Calculated properties

PBEsol ΔSCF on r2SCAN+rVV10 geometries run on dehydrated a-SiO₂ surface carrying free OH groups (1.4 per nm²) alongside strained, exposed Si atoms, surface O atom (bonded to H and Si, and to Al of the adsorbate; 0.4 Å below the adsorbate-free surface's top heavy atom) beside intact adsorbed AlMe2(OiPr), coverage = 0.69/nm2 (remark: its lab check passed, but had no case like this; one small patch, and a learned potential made the glass; the surface is metastable, as it has a lower form; at best metastable, as a reacted form is lower) finished: E_B(O 1s) (adsorbate-free surface E_vac = 0, calibrated to one experimental line) = 540.23 eV, binding energy offset of the oxygen 1s photoemission peak from the substrate's own peak = 2.06 eV
PBEsol ΔSCF on r2SCAN+rVV10 geometries run on OH-terminated amorphous Al₂O₃ (7.2 OH nm⁻²), surface O atom (bonded to H and 2 Al; donating an H bond to O; 2.5 Å below the adsorbate-free surface's top heavy atom) beside intact adsorbed SiH2I2, coverage = 0.90/nm2 (remark: its lab check passed, but had no case like this; one small patch, and a learned potential made the glass; the surface is metastable, as it has a lower form; partly dissociated, with a bond stretched by over 18%; a bond of the surface opens) finished: E_B(O 1s) (adsorbate-free surface E_vac = 0, calibrated to one experimental line) = 537.84 eV, binding energy offset of the oxygen 1s photoemission peak from the substrate's own peak = 1.80 eV
PBEsol ΔSCF on r2SCAN+rVV10 geometries run on hydroxylated m-HfO₂(1̄11) slab with 2.3 singly coordinated and 2.3 bridge-bonded OH groups per nm² of surface, surface O atom (bonded to Hf, and to Hf of the adsorbate; level with the adsorbate-free surface's top heavy atom) beside the adsorbed product of the step (O)2Hf(C5H5)(NMe2)* + H2O → (O)2Hf(C5H5)(OH)* + HNMe2 (earlier: HfCp(NMe2)3 binds at O-H and loses NMe2 as HNMe2, then the grafted group loses NMe2 as HNMe2 to another O-H), coverage = 0.76/nm2 (remark: its lab check passed, but had no case like this; the product may have lower forms) finished: E_B(O 1s) (adsorbate-free surface E_vac = 0, calibrated to one experimental line) = 534.62 eV, binding energy offset of the oxygen 1s photoemission peak from the substrate's own peak = -0.73 eV
PBEsol ΔSCF on r2SCAN+rVV10 geometries run on bare amorphous InGaZnO4, surface O atom (bonded to H, Ga and In; donating an H bond to O; 0.3 Å below the adsorbate-free surface's top heavy atom) beside reacted HCl (split into Cl (on Zn) and H (on O)), coverage 0.86 per nm² (remark: its lab check passed, but had no case like this; one small patch, and a learned potential made the glass; other products may be lower) finished: E_B(O 1s) (adsorbate-free surface E_vac = 0, calibrated to one experimental line) = 538.24 eV, binding energy offset of the oxygen 1s photoemission peak from the substrate's own peak = 2.15 eV